DFT results

Within DFT (PBEsol), CsK3S2 (Ibam) is found to have a mean atomic volume of 35 A^3/atom.
Within rVV10, CH₆N₄O₄ (P2₁/c) (2 GPa) (remark: doubtful) is found to have an electron effective mass of 4.51 m_e.
Within DFT (r2SCAN), PtLa₄Se₃ (Cmmm) (uniaxially strained by -0.5% along [010]) is found to have a computed Eg of 0.0 eV.
Within DFT (PBEsol), TlKO (C2/m) (uniaxially strained by -2.4% along [010]) is found to have a wavenumber of the lowest-lying optical phonon at the Brillouin zone centre (negative if imaginary) of 51.08 cm⁻¹, an average ε∞ of 5.224 and a static refractive index n(0) averaged over directions of 2.286.